Simulation summary

HSE06 on r²SCAN geometries run on amorphous-phase In2O3, In atom (bonded to 5 O at 2.06 to 2.41 Å), defect-free, quenched sample 6 (remark: such values missed their lab check, which had only other elements; a learned potential made the glass) finished: quadrupole coupling constant C_Q of ¹¹⁵In = 241 MHz